Computed values

LaNi4In6 in I-42m by BEEF-vdW -> density of electronic states g(E) within roughly 0.4 eV on either side of the Fermi level 0.481 states/eV per atom
MgHgS₂ (010) surface in Cm, 6.2 Å slab by PBEsol+D3 -> electron affinity 4.10 eV